Calculated properties

We ran r2SCAN+U on K2NiIO6 [P1, #1] and found that its D_calc is 4.17 g/cm3 and its energy relative to the most stable decomposition products is 32 meV/atom.

We ran r²SCAN on CoCuGa3 [P4mm, #99] and found that its D_calc is 7.94 g/cm3, its cohesion energy is 3.53 eV atom⁻¹ and its DOS(EF) is 0.30 per eV per atom.